1. zinc-blende SiGe, Geᵢ, an ordered alloy, charge +1, spin 1/2, about Cs symmetry, nucleus: Ge with 4 Si at 2.40 to 2.43 Å, 3.18 Å from the atom with the most spin, mean of 2 alike: PBEsol on HSE06 geometries (remark: this charge is never the stable one; the isotropic part lacks core polarization) isotropic hyperfine coupling A_iso of the ⁷³Ge nucleus -12.3 MHz, ⁷³Ge dipolar hyperfine constant T (A∥ = a_iso + 2T) -0.58 MHz
2. diamond-cubic germanium, Geᵢ, at the measured lattice, charge +1, spin 1/2, about Cs symmetry, nucleus: Ge with 4 Ge at 2.44 to 2.45 Å, 5.68 Å from the atom with the most spin, mean of 2 alike: r2SCAN on HSE06 geometries (remark: this charge is never the stable one; the isotropic part lacks core polarization) isotropic hyperfine coupling A_iso of the ⁷³Ge nucleus -11.7 MHz, ⁷³Ge dipolar hyperfine constant T (A∥ = a_iso + 2T) -1.36 MHz
3. wurtzite gallium mononitride [P6₃mc], V_{Ga}–Ge_{Ga}, charge +1, spin 3/2, about C1 symmetry, nucleus: Ge with 4 N at 1.81 to 1.90 Å, part of the defect, 5.13 Å from the atom with the most spin: HSE (remark: the ground state is unsure; the isotropic part lacks core polarization) isotropic hyperfine coupling A_iso of the ⁷³Ge nucleus 0.83 MHz, ⁷³Ge dipolar hyperfine constant T (A∥ = a_iso + 2T) -0.01 MHz
4. α-quartz germanium(IV) oxide, V_{O}–V_{O}, charge +1, spin 1/2, about C1 symmetry, nucleus: Ge with 2 O at 1.78 Å and 1 Ge at 2.56 Å, with the most spin: HSE (remark: this charge is never the stable one; the isotropic part lacks core polarization) isotropic hyperfine coupling A_iso of the ⁷³Ge nucleus -392 MHz, ⁷³Ge dipolar hyperfine constant T (A∥ = a_iso + 2T) -21.7 MHz
5. sinoite (disilicon dinitride oxide), Ge_{Si}, charge -1, spin 1/2, about C1 symmetry, nucleus: Ge with 1 O at 1.89 Å and 3 N at 1.89 to 1.95 Å, part of the defect and with the most spin: PBEsol on HSE06 geometries (remark: this charge is never the stable one; the isotropic part lacks core polarization) isotropic hyperfine coupling A_iso of the ⁷³Ge nucleus -737 MHz, ⁷³Ge dipolar hyperfine constant T (A∥ = a_iso + 2T) -8.69 MHz
6. alpha-quartz silicon(IV) oxide [P3₂21], Ge_{Si}, charge -1, spin 1/2, about C1 symmetry, nucleus: Ge with 4 O at 1.80 to 1.92 Å, part of the defect and with the most spin: DD-PBE0 on HSE06 geometries (remark: a lower, rearranged state exists; the isotropic part lacks core polarization) isotropic hyperfine coupling A_iso of the ⁷³Ge nucleus -781 MHz, ⁷³Ge dipolar hyperfine constant T (A∥ = a_iso + 2T) -13.6 MHz
7. 4H-carborundum [P6₃mc], V_{C}–Ge_{Si}, 4H polytype, charge +1, spin 1/2, on the hexagonal site of Si and the quasi-cubic site of C, about Cs symmetry, nucleus: Ge with 3 C at 1.95 to 2.01 Å, part of the defect, 3.12 Å from the atom with the most spin: r2SCAN on HSE06 geometries (remark: the isotropic part lacks core polarization) isotropic hyperfine coupling A_iso of the ⁷³Ge nucleus -90.3 MHz, ⁷³Ge dipolar hyperfine constant T (A∥ = a_iso + 2T) -7.29 MHz